{"compound": "polar orthorhombic (Pca21) ZrO2 with Dy on 6.25% of the cation sites and compensating vacancies on 1.56% of the O sites", "system": "stress-free, one quasi-random Zr30Dy2O63 cell, uniform polarization reversal with the polar and spacer layers swapping roles", "method": "DFT (LDA)", "remark": "not checked against measurements", "polarisation switching barrier [meV per formula unit]": 29.2, "ΔE(reversed − initial), same dopant site occupancy [meV per formula unit]": 17.5, "half of the polarisation reversal 2P_s along the c-axis [μC/cm2]": 49.8}
{"compound": "In-substituted wurtzite AlN (8.33% of all cation sites) with neighboring c-plane cation layers filled one by one", "system": "stress-free, Al44In4N48 cell, uniform polarization reversal through the layered hexagonal structure", "method": "r²SCAN+rVV10", "remark": "not checked against measurements", "polarisation switching barrier [meV per formula unit]": 273.3, "ΔE(reversed − initial), same dopant site occupancy [meV per formula unit]": 0.0, "half of the polarisation reversal 2P_s along the c-axis [μC/cm2]": 133.3}